NdPdSn (Pnma) by DFT (r2SCAN) → number of electrons in occupied 5p states per Sn atom 2.9, barycentre of the filled part of the Sn 5p band referenced to the Fermi energy -2.30 eV
YRhZnGe<sub>2</sub> (I-4m2) by DFT (r2SCAN) → number of electrons in occupied 4s states per Ge atom 1.4, barycentre of the filled part of the Ge 4s band referenced to the Fermi energy -9.44 eV, number of electrons in occupied 4p states per Ge atom 3.2, barycentre of the filled part of the Ge 4p band referenced to the Fermi energy -3.55 eV
Nb<sub>4</sub>Co<sub>2</sub>In<sub>5</sub> (P2/m) by DFT (r2SCAN) → number of electrons in occupied 5p states per In atom 2.1, barycentre of the filled part of the In 5p band referenced to the Fermi energy -3.38 eV
Cs2PoO3 (P-3) by r2SCAN+rVV10 → number of electrons in occupied 5p states per Cs atom 5.9, VBM-referenced center of mass of the occupied Cs 5p partial DOS -6.69 eV, number of electrons in occupied 6p states per Po atom 2.1, VBM-referenced center of mass of the occupied Po 6p partial DOS -3.00 eV, number of electrons in occupied 2p states per O atom 5.1, VBM-referenced center of mass of the occupied O 2p partial DOS -1.17 eV